{"compound": "amorphous InGaZnO4 (cooled at 270 K/ps)", "system": "O atom (bonded to 2 Ga and 1 Zn; 3.72 Å from the defect) at interstitial H (charge -1; as H on metal; nearest metals Zn at 1.6 Å, Zn at 1.8 Å, In at 2.7 Å, Zn at 3.2 Å and Zn at 3.6 Å)", "method": "HSE06 on r²SCAN geometries", "remark": "such values missed their lab check; a learned potential made the glass; the structure isn't a minimum in HSE06; usually not the lowest form at this charge", "¹⁷O quadrupolar coupling constant C_Q [MHz]": 5.35}